Simulation summary

PET-OMat-S (machine-learned potential) gives Sc2SnSeS3 (Cm) a shear modulus (Hill average) of 24.12 GPa, a Young's modulus (Hill average) of 61.13 GPa, a highest zone-centre vibration of the computed cell of 310.9 cm⁻¹, an energy of mixing from Sc2SnSe4 and Sc2SnS4 in the C2/m structure of -3.169 meV/atom, a Poisson's ratio (Hill average) of 0.267 and a longitudinal speed of sound in a polycrystal of 4.544 km/s. DFT (LDA) gives BiSr2SbO6 (R-3) (at 2 GPa) a theoretical band gap of 2.41 eV. PBEsol+D3(BJ) predicts that CuC4N2H4Cl2 (C2/m) (at 3 GPa) has a net magnetic moment of 0.08 μB per atom. DFT-r2SCAN gives Li3AsSe3S (Cm) a formation energy of -0.87 eV per atom. DFT-PBEsol gives Nb2KCsO6 (R3m) (remark: without LO-TO splitting) a highest zone-center phonon frequency of 842 cm⁻¹. DFT-r2SCAN predicts that Zn4MgSeS2Te2 (Cm) has a volume of 24.3 Å³ per atom. DFT-r2SCAN predicts that CuAu2FrSe2 (C2/m) (on the lattice of FrAu2CuS2) has a theoretical smallest direct gap of 1.858 eV. DFT-r2SCAN gives InCuGeO4 (I-4) (remark: without LO-TO splitting) a highest zone-center phonon frequency of 738 cm⁻¹. rev-vdW-DF2 gives AlB4N5 (I-4) (+4.5% biaxial strain in the (001) plane, other dimensions held) a theoretical smallest direct gap of 4.974 eV. DFT-r2SCAN gives Al2Ga3P2Sb3 (R3m) a volume of 25.4 Å³ per atom. DFT-r2SCAN gives ordered YSi0.25Ge0.75 (Cm) a mean distance from Si to its 2 nearest neighbours of 2.592 Å and a mean distance from Ge to its 2 nearest neighbours of 2.650 Å. DFT-r2SCAN predicts that AlPt4Ti (Cmmm) (+2% biaxial strain in the (001) plane) has a density of states within about 0.2 eV of the Fermi level of 0.401 states/eV per atom, an energy relative to the unstrained cell of 6.522 meV/atom and a mean in-plane stress, positive in tension of 3.319 GPa.